## Ca4Al3Si (space group Pmm2, #25), neutral calcium monovacancy (V_Ca) (next to 5 Al and 2 Si), 32-atom cell, chemical potentials of the pure elements
SCAN+rVV10 results
remark: doubtful: it includes the strain energy of another functional's geometry
energy of formation: 2.63 eV

## BaLa8Ir4 (space group P-1, #2), neutral nitrogen interstitial (N_i), 26-atom cell, chemical potentials of the pure elements
r²SCAN results
energy of formation: -1.81 eV

## HfZr12Al3 (space group P4/mmm, #123), neutral zirconium monovacancy (V_Zr) (site 1 of 5), 32-atom cell, chemical potentials of the pure elements
WC results
remark: doubtful: it includes the strain energy of another functional's geometry
energy of formation: 2.65 eV

## Co3Se4O10Cl2 (space group C2/m), neutral Se vacancy, 38-atom cell, from the pure elements
r2SCAN+rVV10 results
remark: doubtful: it includes the strain energy of another functional's geometry
energy of formation: 3.77 eV

## AuSn3Te4 (space group R3m, #160), neutral antisite tellurium on the tin sublattice (Te_Sn) (site 1 of 3), 32-atom cell, chemical potentials of the pure elements
r2SCAN+SOC results
remark: doubtful: it includes the strain energy of another functional's geometry
energy of formation: 1.11 eV

## NpCuPO (space group P4/nmm, #129), neutral oxygen monovacancy (V_O), 32-atom cell, chemical potentials of the pure elements
DFT-LDA results
energy of formation: 5.54 eV

## LiPdH (space group P4/mmm), neutral Li vacancy, 48-atom cell, from the pure elements
SevenNet-0 (machine-learned potential) results
energy of formation: 1.02 eV

## NbFeNiGa (space group F-43m, #216), neutral gallium monovacancy (V_Ga), 32-atom cell, chemical potentials of the pure elements
GGA-PBEsol results
energy of formation: 3.30 eV

## Hf6CN5 (space group R-3), neutral C-on-N antisite (site 2 of 3), 48-atom cell, from the pure elements
PET-OMAD-S (machine-learned potential) results
energy of formation: 2.20 eV

## BaOsCoO6 (space group P312), neutral H interstitial, 27-atom cell, from the pure elements
r2SCAN-L results
remark: doubtful: it includes the strain energy of another functional's geometry
energy of formation: -0.50 eV

## MgYSn2 (space group P4/mmm), neutral Mg-on-Sn antisite, 32-atom cell, from the pure elements
r2SCAN+SOC results
energy of formation: 0.19 eV

## MnFe2PtNi12 (space group I4/mmm, #139), neutral iron monovacancy (V_Fe), 32-atom cell, chemical potentials of the pure elements
vdW-DF2 results
remark: doubtful: it includes the strain energy of another functional's geometry
energy of formation: 0.68 eV

## HfZrN2 (space group Pmmn, #59), neutral hafnium monovacancy (V_Hf), 32-atom cell, chemical potentials of the pure elements
PET-OMat-S (machine-learned potential) results
energy of formation: 3.91 eV

## Ga3PAs2 (space group P3m1), neutral Ga vacancy (site 4 of 6), 36-atom cell, from the pure elements
PET-OMat-S (machine-learned potential) results
energy of formation: 2.87 eV

## Ba2Ga3Al4Ge (space group P-4m2, #115), neutral interstitial gallium (Ga_i), 40-atom cell, chemical potentials of the pure elements
r2SCAN+SOC results
remark: doubtful: it includes the strain energy of another functional's geometry
energy of formation: 2.30 eV

## MnPdP (space group P4/nmm, #129), neutral manganese monovacancy (V_Mn), 24-atom cell, chemical potentials of the pure elements
TM results
remark: doubtful: it includes the strain energy of another functional's geometry
energy of formation: 1.87 eV

## HgZn7SeTe7 (space group Pm, #6), neutral tellurium monovacancy (V_Te) (site 2 of 7), 32-atom cell, chemical potentials of the pure elements
HSE results
remark: doubtful: it includes the strain energy of another functional's geometry
energy of formation: 3.22 eV

## ScTi3As2 (space group I4mm, #107), neutral scandium monovacancy (V_Sc), 30-atom cell, chemical potentials of the pure elements
r²SCAN results
energy of formation: 3.48 eV

## Sr6AuN (space group C2/m), neutral N vacancy, 32-atom cell, from the pure elements
HSE results
remark: doubtful: it includes the strain energy of another functional's geometry
energy of formation: 1.24 eV

## Rb2ScInCl6 (space group R-3, #148), neutral hydrogen interstitial (H_i), 30-atom cell, chemical potentials of the pure elements
GGA-PBEsol results
energy of formation: 1.59 eV

## CuCrGeS4 (space group C2/m, #12), neutral antisite sulfur on the germanium sublattice (S_Ge), 28-atom cell, chemical potentials of the pure elements
DFT-LDA results
remark: doubtful: it includes the strain energy of another functional's geometry
energy of formation: 1.58 eV

## Y10Sn3As3 (space group P-62m), neutral H interstitial, 32-atom cell, from the pure elements
PET-MAD-S 1.6 (machine-learned potential) results
energy of formation: -0.68 eV

## Mg2CuTeO6 (space group P1, #1), neutral oxygen monovacancy (V_O) (site 6 of 6), 30-atom cell, chemical potentials of the pure elements
MACE-MPA-0 (machine-learned potential) results
remark: doubtful
energy of formation: 2.49 eV

## SrRh2Ga2 (space group I4/mmm, #139), neutral strontium monovacancy (V_Sr), 25-atom cell, chemical potentials of the pure elements
GGA-PBEsol results
energy of formation: 3.74 eV

## Hf2Ti2C3N (space group R-3m, #166), neutral nitrogen monovacancy (V_N), 32-atom cell, chemical potentials of the pure elements
GGA-PBEsol results
energy of formation: 2.77 eV

## NbRh2Zn (space group I4/mmm, #139), neutral rhodium monovacancy (V_Rh), 32-atom cell, chemical potentials of the pure elements
SG4 results
remark: doubtful: it includes the strain energy of another functional's geometry
energy of formation: 2.81 eV

## BaSrAl4O8 (space group P-31m, #162), neutral interstitial strontium (Sr_i), 42-atom cell, chemical potentials of the pure elements
MACE-MPA-0 (machine-learned potential) results
energy of formation: 2.34 eV

## La2AsSe (space group P4/mmm), neutral La vacancy (next to 2 As and 4 Se), 32-atom cell, from the pure elements
r²SCAN results
remark: doubtful
energy of formation: 3.04 eV

## Sn2GeSi3N8 (space group R3m, #160), neutral nitrogen monovacancy (V_N) (next to 1 Ge and 3 Si), 28-atom cell, chemical potentials of the pure elements
GGA-PBEsol results
energy of formation: 3.12 eV

## Ba8Bi5Se (space group I-4, #82), neutral bismuth monovacancy (V_Bi) (site 1 of 2), 28-atom cell, chemical potentials of the pure elements
r2SCAN+SOC results
remark: doubtful: it includes the strain energy of another functional's geometry
energy of formation: 1.97 eV

## MgY4Ga3 (space group P4/mmm, #123), neutral magnesium monovacancy (V_Mg), 32-atom cell, chemical potentials of the pure elements
r2SCAN-L results
remark: doubtful: it includes the strain energy of another functional's geometry
energy of formation: 0.40 eV

## Sc4O (space group Pm-3m, #221), neutral scandium monovacancy (V_Sc) (14-fold site), 35-site supercell, μ_O at the O-rich limit
GGA-PBEsol results
energy of formation: 0.50 eV